Formula & Space group & System & Method & Remark & Result \\
\hline
fluorinated monoclinic HfO2(-111), with 18.3 F per nm² & - & Al atom (bonded to 3 Cl, and to F of the surface) of intact adsorbed AlCl3, coverage 0.76 per nm² & r2SCAN on r2SCAN+rVV10 geometries & the surface is metastable, as it has a lower form; a bond of the surface opens & Bader charge on Al in the ground state 2.42 e; final-state partial charge on Al from Bader analysis, including the charge of the core hole 2.66 e; Bader electron gain ΔN of the adsorbate in response to core ionization (overestimates the transferred charge) 0.15 \\
thermal ALD of ZrSi2 on Si-terminated ZrSi2(021) (axes c < a < b) from Zr(CH3)2Cp2, then SiH3N(CH3)2 & - & doses: 10 Pa for 2 s then 100 Pa for 10 s, with 5 s purges & a mean-field microkinetic model on optB88-vdW//rev-vdW-DF2 (worse than guessing on published processes) & this model missed its lab check; the model has no sink for the precursor's carbon, so any that stays limits growth; saturation is unsure, as dense layers rebuild the surface; no growth of ZrSi2, with solid C favoured; that may be false, as this functional puts deposition too far uphill & net Si deposition per ALD cycle at 400 °C 0.0060 atoms/nm²; net Zr deposition per ALD cycle at 400 °C 0.00 atoms/nm² \\
non-crystalline Ta$_{2}$O$_{5}$ carrying 4.7 OH per nm² of surface & - & C atom (in C9H17N2Zr; bonded to 3 H and N; one of 4 alike) of the adsorbed product of the step O-H* + ZrCp(NMe2)3 → O-Zr(C5H5)(NMe2)2* + HNMe2, surface concentration Γ = 0.79 nm⁻² & r2SCAN ΔSCF on r2SCAN+rVV10 geometries & not checked against measurements; one small patch, and a learned potential made the glass; the surface is metastable, as it has a lower form; the product may have lower forms & C 1s core-level shift relative to C bonded to 3 H and N in gas-phase ZrCp(NMe2)3 -0.20 eV; initial-state part of the C 1s shift (relative to C bonded to 3 H and N in gaseous ZrCp(NMe2)3) 0.46 eV; core-hole screening (final-state) term of the C 1s binding energy shift w.r.t. C with 3 H and one N neighbors in gas-phase CpZr(NMe2)3 -0.66 eV \\
reaction Ni(CH2CHCH2)(Cp)* → Ni(CH2CCH2)(Cp)* + H* on Si-terminated NiSi2(111) precovered with 5.2 I per nm² & - & 1.15 nm² of surface per periodic cell & harmonic transition-state theory on r2SCAN+rVV10//rev-vdW-DF2 & the same calculation in rev-vdW-DF2 missed its lab check on clean surfaces' barriers; may be too fast, as any rise to the separated fragments isn't counted & decadic logarithm of the forward rate coefficient in s⁻¹ at 200 °C 4.7; decadic logarithm of the forward rate coefficient in s⁻¹ at 300 °C 6.1; decadic logarithm of the forward rate coefficient in s⁻¹ at 400 °C 7.2 \\
hafnium diboride (HfB$_{2}$) & P6/mmm & Ca diffusion by exchange with a vacancy, Hf-site substitutional–vacancy pair, vacancy also on the Hf site & RPBE on r2SCAN geometries & the same calculation in r2SCAN missed its lab check; may not be converged with the cell's size & activation energy of diffusion at a fixed vacancy concentration 6.36 eV \\
bare (110)-oriented tungsten surface & - & W atom (in ClOW; bonded to O and Cl, and to 3 W of the surface) of reacted WOCl4 (split into ClOW (on W) and 3 × Cl (on W)), surface concentration Γ = 0.88 nm⁻² & r2SCAN ΔSCF on r2SCAN+rVV10 geometries & not checked against measurements; other products may be lower; less sure for a transition metal in a compound & W 4f7/2 CLS after adding the surface's pre-adsorption work function (ref. W bonded to O and 4 Cl in WOCl$_{4}$ gas) -6.43 eV; initial-state part of the W 4f7/2 shift (relative to W bonded to O and 4 Cl in gaseous WOCl4, after adding the adsorbate-free surface's work function) -3.20 eV; final-state (screening) part of the W 4f7/2 shift (relative to W bonded to O and 4 Cl in gaseous WOCl4, after adding the adsorbate-free surface's work function) -3.23 eV \\
amorphous indium-gallium oxide (2:1 In:Ga) & - & O atom (bonded to 3 In and 1 Ga; 2.58 Å from the defect) at interstitial H (charge -1; as a hydroxyl; nearest metals In at 2.5 Å, In at 2.6 Å, In at 2.7 Å, Ga at 2.8 Å and Ga at 3.1 Å) & DFT-r2SCAN & such values missed their lab check; a learned potential made the glass; metals trap two of the electrons, and in HSE06 such forms are almost never as stable as charge +1; includes a lasting rearrangement of the glass & C_Q (e²qQ/h) of ¹⁷O -1.69 MHz; quadrupolar asymmetry parameter η$_{Q}$ 0.88 \\
OH-terminated α-cristobalite SiO$_{2}$(101) with 4.9 single Si-OH groups per nm² & - & band of the rock of CH3 bonded to Si (the highest in wavenumber of 3 such; 3 modes per cell) at the reacting site before the step O-SiMe3* + ZrCp(NMe2)3 → O-Zr(C5H5)(NMe2)2* + SiMe3(NMe2) (earlier: SiMe3(NMe2) binds at O-H and loses NMe2 as HNMe2), cell covering 1.6 square nanometres & DFT-PBEsol & such values missed their lab check in r2SCAN+rVV10 & mean harmonic wavenumber weighted by IR intensity 831 1/cm \\